1. Ca3AlP3 [Pnma], Al on Ca's site, site 4c at 0.27 0.25 0.29, in the growth that favours it most: r2SCAN with HSE06 band edges formation energy with Fermi level at valence band top (charge +1) 0.14 eV, formation energy with Fermi level at valence band top (charge 0) 1.68 eV
2. WYB<sub>4</sub> [Pbam, #55], hydrogen interstitial defect, in the growth environment that most promotes this defect: r2SCAN with HSE06 band edges formation energy with Fermi level at valence band top (charge +1) 1.36 eV, formation energy with Fermi level at valence band top (charge 0) 1.78 eV
3. CdHg<sub>2</sub>MgTe<sub>4</sub> [I-42m, #121], antisite cadmium on the mercury sublattice, in the growth environment that most promotes this defect: r2SCAN+rVV10 with HSE06 band edges formation energy with Fermi level at valence band top (charge +2) 0.72 eV, formation energy with Fermi level at valence band top (charge 0) -0.02 eV
4. TbSF [P4/nmm, #129], sulfur-site bromine, in the growth environment that most promotes this defect: r2SCAN with HSE06 band edges formation energy with Fermi level at valence band top (charge +1) -1.95 eV, formation energy with Fermi level at valence band top (charge 0) 0.20 eV
5. Ba2Sc2(B2O5)(BO3)2 [C2/c], Zr on Sc's site, site 4c at 0.25 0.25 0, in the growth that favours it most: r2SCAN with HSE06 band edges (remark: further charges may be stable) formation energy with Fermi level at valence band top (charge +1) -3.14 eV, formation energy with Fermi level at valence band top (charge 0) 1.25 eV, formation energy with Fermi level at valence band top (charge -1) 6.58 eV
6. Bi2ZnZrO6 [R3], O vacancy, site 9b at 0.1 0.73 0.28, in the growth that favours it most: r2SCAN with HSE06 band edges (remark: further charges may be stable) formation energy with Fermi level at valence band top (charge +2) -3.24 eV, formation energy with Fermi level at valence band top (charge +1) -0.29 eV, formation energy with Fermi level at valence band top (charge 0) 2.20 eV
7. Cd<sub>3</sub>HgCl<sub>8</sub> [R-3m, #166], antisite mercury on the cadmium sublattice, in equilibrium with the host's decomposition products: r2SCAN+rVV10 with HSE06 band edges (remark: further charges may be stable) formation energy with Fermi level at valence band top (charge 0) 0.09 eV
8. InTm<sub>2</sub>Na<sub>3</sub>Se<sub>6</sub> [C2/m, #12], antisite sodium on the thulium sublattice, in the growth environment that most promotes this defect: r2SCAN+rVV10 with HSE06 band edges formation energy with Fermi level at valence band top (charge 0) 1.69 eV, formation energy with Fermi level at valence band top (charge -1) 1.70 eV, formation energy with Fermi level at valence band top (charge -2) 2.40 eV